DFT results

HoIrSi$_2$ (Cmcm) was studied in DFT-r2SCAN, where its hyperbolic bandwidth equals 0.00 eV, its chroma equals 13, its lightness index L* equals 79.1, its CIELAB a* equals -4, its b* equals 12 and its minimum ħω_p over polarizations equals 2.95 eV.
Within DFT-r2SCAN, Zr2Se (Pnnm) is found to have a hyperbolic bandwidth of 0.00 eV, a chroma of 3, a lightness index L* of 77, a CIELAB a* of 0.00, a b* of 3 and a minimum ħω_p over polarizations of 1.59 eV.
SrCu3Ru4O12 (Im-3) was studied in DFT-r2SCAN, where its hyperbolic bandwidth equals 0.00 eV, its chroma equals 4, its lightness index L* equals 58, its CIELAB a* equals 2, its b* equals 3 and its minimum ħω_p over polarizations equals 2.28 eV.
Ru3Sn7 (Im-3m) was studied in DFT-r2SCAN, where its hyperbolic bandwidth equals 0.00 eV, its chroma equals 8, its lightness index L* equals 72.9, its CIELAB a* equals -4, its b* equals -7 and its minimum ħω_p over polarizations equals 2.79 eV.
Within DFT-r2SCAN, CuAg$_7$ (P4/mmm) is found to have a hyperbolic bandwidth of 0.00 eV, a chroma of 11, a lightness index L* of 97, a CIELAB a* of -1, a b* of 11 and a minimum ħω_p over polarizations of 8.84 eV.
Within r2SCAN+rVV10, PaSb$_2$ (P4/nmm) is found to have a hyperbolic bandwidth of 0.07 eV, a chroma of 6, a lightness index L* of 79, a CIELAB a* of -3, a b* of 5 and a minimum ħω_p over polarizations of 1.09 eV.
Within DFT-r2SCAN, Ni6Zn2C (Fm-3m) is found to have a hyperbolic bandwidth of 0.00 eV, a chroma of 8, a lightness index L* of 77, a CIELAB a* of -1, a b* of 8 and a minimum ħω_p over polarizations of 2.23 eV.
Within DFT-r2SCAN, Sc$_4$O (Cmce) is found to have a hyperbolic bandwidth of 0.00 eV, a chroma of 7, a lightness index L* of 74, a CIELAB a* of -1, a b* of 7 and a minimum ħω_p over polarizations of 1.75 eV.